First-principles data

formula & case & functional & remark & infrared intensity (per cell, summed over both in-plane directions) [km/mol] \\
\hline
hydroxylated α-cristobalite SiO$_2$(101) (single silanols, 4.9 OH/nm²) & band of the C-C stretch of CH2 bonded to two C (mixed with the skeletal bend at CH2 bonded to two C; C-C stretch of CH2 bonded to C and N; one mode per cell) at the reacting site after the step O-H* + SiMe3(NC4H8) → O-SiMe2(NC4H8)* + CH4, in-plane cell area of 1.6 nm² & DFT-PBEsol & not checked against measurements; the product may have lower forms; rough, from few k-points & 9.5 \\